| compound | space group | case | method | remark | result |
|---|---|---|---|---|---|
| zincblende SiGe | - | B_Ge-V_Si complex, an ordered alloy, charge 0, spin 1/2, about Cs symmetry, nucleus: B with 3 Si at 2.03 Å, part of the defect, 4.38 Å from the atom with the most spin | HSE06 hybrid DFT | - | boron-11 quadrupole coupling constant (QCC) 4.02 MHz; asymmetry parameter η 0.01; N↑ − N↓ in the atom's Voronoi cell 0.000 electrons; Np↑ − Np↓ in the atom's PAW sphere 0.001 electrons |
| zincblende BN | - | point defect Nᵢ, charge 0, spin 1/2, about D2 symmetry, nucleus: B with 4 N at 1.56 to 1.59 Å, 2.84 Å from the atom with the most spin, mean of 4 alike | r2SCAN on HSE06 geometries | - | boron-11 quadrupole coupling constant (QCC) -0.11 MHz; N↑ − N↓ in the atom's Voronoi cell 0.000 electrons |
| alpha-quartz SiO₂ | - | B_Si-Ge_Si complex, charge 0, spin 1/2, about C1 symmetry, nucleus: B with 3 O at 1.37 Å, part of the defect, 2.31 Å from the atom with the most spin | r2SCAN on HSE06 geometries | - | boron-11 quadrupole coupling constant (QCC) 3.37 MHz; N↑ − N↓ in the atom's Voronoi cell -0.004 electrons |
| 4H-SiC | P6₃mc | B_C-F_C complex, 4H polytype, charge +1, spin 1/2, on the quasi-cubic site of C and the quasi-cubic site of C, about C1 symmetry, nucleus: B with 4 Si at 1.87 to 1.96 Å, part of the defect, 4.9 Å from the atom with the most spin | HSE06 hybrid DFT | this charge is never the stable one | boron-11 quadrupole coupling constant (QCC) 0.57 MHz; asymmetry parameter η 0.77; N↑ − N↓ in the atom's Voronoi cell 0.013 electrons; Np↑ − Np↓ in the atom's PAW sphere 0.007 electrons |